First-principles data

W2MoGe2Si4 [I4mm], neutral Mo vacancy, 36-atom cell, from the pure elements by HSE06 hybrid DFT (remark: doubtful: it includes the strain energy of another functional's geometry) -> formation energy 3.99 eV
Ga4In4P3As5 [P3m1, trigonal], neutral In_As (site 3 of 5), 48-atom cell, from the pure elements by r2SCAN meta-GGA -> formation energy 2.38 eV
KNCO [R3m, rhombohedral], (11-20) surface plane, 12.5 Å film by r2SCAN meta-GGA -> calculated smallest direct gap 4.872 eV
Al2GaCuRh2Hf3 [Cm, monoclinic], Zn_Al, 1 in 6 by r2SCAN meta-GGA (remark: doubtful: the average over energy may be far from the value at the Fermi level itself, and can even change the other way) -> density of states within about 0.4 eV of the Fermi level 0.344 states/eV per atom
AlGaSeS [P-3m1, trigonal], ultrathin sheet, 1 layer by HSE06+D3 -> calculated smallest direct gap 3.670 eV
BiSr3Ba3Sb2Cl3 [Cm, monoclinic] by HSE06 hybrid DFT -> calculated band gap 1.62 eV
TlK2PO4 [Imm2, orthorhombic], (100) surface plane, 8.5 Å film by HSE06 hybrid DFT -> surface energy 0.43 J/m2
Al3Ag2La [P6/mmm, hexagonal], Y_La, 1 in 9 by r2SCAN-L (remark: doubtful: it includes the strain energy of another functional's geometry) -> substitution energy 0.46 eV
AuSr8P5 [I-4, tetragonal], neutral V_P (site 1 of 2), 28-atom cell, from the pure elements by PET-OMat-S+D3(BJ) (machine-learned potential) -> formation energy 3.10 eV
Zn3Zr [P6_3/mmc, hexagonal], (0001) surface plane, 4.3 Å film by HISS -> work function 4.47 eV
Cu3Ag4 [I4mm, tetragonal], (100) surface plane, 4.2 Å film by HISS -> work function 4.08 eV
RbBS2, (11-20) slab, about 8 Å thick, with K for the outermost Rb by HSE06 hybrid DFT -> electron affinity 0.99 eV
LaSnO, (100) film, about 10 Å thick (on the ordered crystal's own axes), with Gd for the outermost La by PBEsol+U -> work function 3.21 eV
Zn8S4Se3Te [Pmm2], neutral Zn vacancy (site 4 of 5), 32-atom cell by r2SCAN+rVV10 (remark: doubtful: the moment doesn't fit the electron count, so bands are partly filled on this k-mesh) -> calculated widest gap near the Fermi level 1.657 eV, calculated gap between filled and empty levels 0.000 eV
Pt2Mg5Ba [Immm, orthorhombic], (010) surface plane, 12.2 Å film by HSE12s -> work function 3.09 eV
TaTi2Sb [P4/mmm, tetragonal], (110) surface plane, 4.9 Å film by r2SCAN meta-GGA -> work function 4.30 eV
CuAsSe [Pnma, orthorhombic], neutral Cu_i, 24-atom cell, from the pure elements by r2SCAN+SOC -> formation energy 1.33 eV
Cu2BaGeS4 [P3_121, trigonal], neutral V_Cu, 24-atom cell by DD-RSH-CAM -> calculated gap between filled and empty levels 0.000 eV
Cu5Mg [C2/m, monoclinic] by DFT (PBEsol) -> volume 12.3 Å³/atom
ZrCaSi2O7 [C2, monoclinic], Ge_Si, 1 in 6 by DFT (PBEsol) -> substitution energy 3.55 eV
D022 Pd3Nb [I4/mmm, tetragonal], Ge_Pd (site 1 of 2), 16.7% Ge by SCAN -> density of states within about 0.4 eV of the Fermi level 0.585 states/eV per atom
TiVSi4 [F222, orthorhombic], (110) surface plane, 4.0 Å film by r2SCAN meta-GGA (remark: doubtful: it includes the strain energy of another functional's geometry) -> surface energy 1.94 J/m2
Ni3B [Cmcm], (100) surface, 5.4 Å film by HSE06 hybrid DFT -> work function 4.91 eV
ZnGdPO [R-3m, rhombohedral], (11-20) surface plane, 3.9 Å film by PBEsol+SOC -> largest spin moment on one atom 6.724 μB, largest orbital moment on one atom, in size 0.029 μB